ZnCoFe4O8 (space group F-43m); r²SCAN+U; mass per unit volume 5.23 g/cm3; decomposition energy ΔEd (compound minus competing phases) 6 meV/atom
hexagonal HfNiGa (space group P-62m, hexagonal); DFT-PBE; mass per unit volume 10.91 g/cm3; decomposition energy ΔEd (compound minus competing phases) -88 meV/atom; atomization energy per atom 5.23 eV/atom; DOS at EF 0.29 per eV per atom